At the rev-vdW-DF2 level, the band of the antisymmetric B-H stretch of BH2 bonded to two Ge (one mode per cell) at the reacting site after the step BH3(g) → BH2* + H* (at the two atoms of one dimer (bare Ge and bare Ge)) on bare Si(001) slab with the (2×1) reconstruction (supercell cross-section 2.4 nm²) (remark: not checked against measurements; the product may have lower forms) shows a per-cell infrared absorption intensity for light polarized normal to the surface of 0.0 km/mol.

At the DFT (PBEsol) level, the band of the scissor of CH2 bonded to C and Si (one mode per cell) at the reacting site after the step O-H* + Si(nPr)(OMe)3 → O-Si(nPr)(OMe)2* + MeOH on Q³ α-cristobalite SiO₂(101) surface (4.9 SiOH nm⁻²) (supercell cross-section 1.6 nm²) (remark: not checked against measurements; the product may have lower forms; rough, from few k-points) shows an I_IR per cell (in-plane, x + y) of 0.2 km/mol.

At the DFT (PBEsol) level, the band of the bend of NH bonded to two Si (one mode per cell) at the reacting site before the step N-MoF5* + NH3 → N-MoF4(NH2)* + HF (earlier: MoF6 binds at N-H and loses F as HF; one surface proton had also moved) on β-Si3N4(0001) with 6.0 NH2 and 6.0 NH per nm² (1.5 nm² cell) (remark: not checked against measurements; rough, from few k-points) shows an I_IR per cell (in-plane, x + y) of 210 km/mol.